When the reaction Hf* + 4 F* + HCOOH(g) → Hf vacancy + HfF3(HCOO)(g) + HF(g) at a top Hf atom (originally bonded to 6 F; already out on the surface, 6.3 Å from its lattice site) on HfO2(-111) (monoclinic, fluorinated surface, 18.3 F/nm²) (on a reconstructed surface, cell area 1.31 nm²) is calculated with rev-vdW-DF2//r²SCAN+rVV10 (remark: r2SCAN+rVV10 missed its lab check on which materials etch; the surface has many rebuilt forms, and lower ones may exist; the surface is metastable, as it has a lower form), the overall reaction energy per atom removed is 2.27 eV.
We ran optB86b-vdW on r²SCAN geometries on dissolved Li in Hf (P63/mmc) (remark: the same calculation in r2SCAN missed its lab check on differences between solutes) and found that its equilibrium activation energy of diffusion by vacancies, from its most stable site is 3.15 eV.
We ran LAK on r²SCAN geometries on a Ga atom (bonded to 4 O at 1.83 to 1.89 Å) in Ga-Zn-O in the amorphous phase (Ga:Zn at. ratio 5:1) (quenched structure 4, no defects) (remark: such values missed their lab check; a learned potential made the glass) and found that its quadrupole coupling C_Q of ⁷¹Ga is 18.2 MHz.
We ran HSE06 on r²SCAN+rVV10 geometries on monoclinic (P21/c) ZrO2 with Ca on 3.12% of the cation sites and W on 3.12% of the cation sites (stress-free, one quasi-random Zr30CaWO64 cell) (remark: not checked against measurements) and found that its calculated band gap (counting any defect levels) is 3.8 eV.
When La on Hf's site next to Si on Hf's site in HfO2 (Pca21) (charge 0, spin 1/2, about C1 symmetry, nucleus: Hf with 7 O at 2.06 to 2.20 Å, 2.14 Å from the atom with the most spin) is calculated with PBEsol on HSE06 geometries (remark: a lower, rearranged state exists; the electron may be partly the host's own; the isotropic part lacks core polarization), the isotropic ¹⁷⁷Hf hyperfine coupling a is -11.9 MHz and the axial ¹⁷⁷Hf hyperfine coupling b (A∥ = a + 2b) is -0.41 MHz.
When Li on Ga's site next to P on N's site in wurtzite GaN (P63mc) (charge -2, C3v symmetry, local vibrational mode: the 4th highest of 7, mostly of atoms other than the defect's Li, in a phonon gap) is calculated with r²SCAN (remark: its lab check passed, but had no case like this), the harmonic wavenumber is 478 cm-1.
When a free-standing (101) film of 6 cation layers cut from tetragonal (P42/nmc) ZrO2 (indexed on a 3.6 × 3.6 × 5.2 Å cell, with 2 H2O taken up on each face, doped with 2 Al for Zr and 1 O vacancy per 45 Å² cell, dopants in the second cation layer) is calculated with LDA on r²SCAN+rVV10 geometries (remark: not checked against measurements; includes a lasting rearrangement of the host; sensitive to the arrangement of H), the change on doping in the vacuum-level step (face near the dopants minus far face) is -0.86 eV.
When Ru at an interstitial site in cubic lanthanum oxide (Ia-3) is calculated with DD-RSH-CAM (remark: a lower state may be missing; less sure for a partly filled d or f shell; r2SCAN misplaces the host's 4f levels; an unsure finite-size correction; the host's gap may be too wide; this method missed its lab check), the transition level above valence band (+5/+4) is 1.62 eV and the transition level below conduction band (+5/+4) is 4.60 eV.
When OH adsorbed on the clean Ni(100) surface (undissociated, 1.04 molecules/nm²) is calculated with rev-vdW-DF2 (remark: the same calculation in r2SCAN+rVV10 missed its lab check), the adsorption energy (negative if bound) is -3.66 eV.
We ran rev-vdW-DF2 on the deposition of Mo5Si3(s) from 5 MoI4(g) and 16 SiH2I2(g) with release of 13 SiI4(g) and 16 H2(g) (remark: this method missed its lab check, putting depositions too far uphill) and found that its electronic reaction energy is -12.22 eV, its reaction free energy with each gas at 1 bar (200 °C) is -14.34 eV, its reaction free energy with each gas at 1 bar (300 °C) is -14.69 eV and its reaction free energy with each gas at 1 bar (400 °C) is -15.06 eV.
When Zn on Al's site next to interstitial H in wurtzite AlN (P63mc) (charge -1, spin 1/2, about Cs symmetry, nucleus: N with 3 Al at 1.84 to 1.88 Å, 1 Zn at 2.04 Å and 1 H at 2.07 Å, 2.07 Å from the atom with the most spin, mean of 2 alike) is calculated with HSE (remark: this charge is never the stable one), the isotropic ¹⁴N hyperfine coupling a is 18.0 MHz, the axial ¹⁴N hyperfine coupling b (A∥ = a + 2b) is 4.41 MHz, the net spin on the atom (in its Voronoi cell) is 0.081 electrons, the net s spin on the atom (in its PAW sphere) is 0.007 electrons and the net p spin on the atom (in its PAW sphere) is 0.057 electrons.
When the etch step COF2(g) → COF (on 1 Ge and 1 Si) + F (on 1 Si) (COF2 breaking its C-F bond) on Si0.5Ge0.5(100) p(2×2), clean, with buckled (asymmetric) dimers (1.22 nm² surface cell) is calculated with r²SCAN+rVV10 (remark: one random arrangement of the alloy; the saddle covers only a later part of the step), the F-C distance at the transition state (a bond that the reaction breaks) is 1.64 Å and the lower bound on the transition state's imaginary frequency is 331 cm-1.
When an O atom (bonded to 1 In and 2 Zn; 3.01 Å from the defect) at two interstitial H from a split H2 (charge 0; as one H on metal and a hydroxyl; the metals nearest to either H are Zn at 1.6 Å, Ga at 2.4 Å, Zn at 2.5 Å, Ga at 2.6 Å and Zn at 2.7 Å) in reduced-density amorphous InGaZnO4 (ρ = 5.53 g cm⁻³) is calculated with HSE06 on r²SCAN geometries (remark: such values missed their lab check; a learned potential made the glass), the quadrupole coupling C_Q of ¹⁷O is 5.12 MHz.
We ran r²SCAN+rVV10 on a single F adatom on bare NiAl(110) and found that its distance to the nearest Al atom (at the easiest hop's saddle) is 1.74 Å, its height above the clean surface's outermost atom (at the easiest hop's saddle) is 1.57 Å, its Bader charge (at the easiest hop's saddle) is -0.92 e and its magnitude of its Hirshfeld spin moment (at the easiest hop's saddle) is 0.00 μB.
When a Pca2_1 HfO2 (001) slab in vacuum (6 cation layers) (c as the polar axis, (1×2) cell, adsorbates: 2 OH⁻ (positive face) and 2 H⁺ (negative face), defects per 52 Å² cell: 2 Lu_Hf and 1 V_O, dopant site: outermost cation layer at the negative polar face) is calculated with LDA on r²SCAN+rVV10 geometries (remark: the same calculation in r2SCAN+rVV10 missed its lab check; includes a rearrangement of a face with the dopants in the middle), the segregation energy from the film's middle (negative if favorable) is -0.209 eV per Lu.
When a complex of a substitutional Pt dopant and Li at an interstitial site in c-silicon (spin state with total moment 1 μB for defect charge 0 and 2 μB for defect charge -1) is calculated with DD-r²SCAN (remark: the spin is unsure; such values missed their lab check), the relaxation energy (charge 0, from the geometry of charge -1) is 0.09 eV, the Huang Rhys factor (charge 0, from the geometry of charge -1) is 4.6, the effective phonon energy (charge 0, along the 0/-1 configuration coordinate) is 21 meV, the relaxation energy (charge -1, from the geometry of charge 0) is 0.10 eV, the Huang Rhys factor (charge -1, from the geometry of charge 0) is 5.3 and the effective phonon energy (charge -1, along the 0/-1 configuration coordinate) is 19 meV.